Simulation summary

Within DFT-r2SCAN, cubic CsPbCl3 [Pm-3m] is found to have a net magnetization of 0.0 Bohr magnetons per atom.